Simulation summary

When PtCrS4 (P2/m) ((100) plane strained biaxially by +2%) is calculated with rVV10, the lattice constant a is 4.999 Å, the b-axis lattice constant is 3.620 Å, the lattice parameter c is 6.207 Å, the mass per unit volume is 5.548 g/cm³, the average nearest-neighbour interatomic distance is 2.417 Å and the shortest Cr nearest-neighbour distance is 2.409 Å.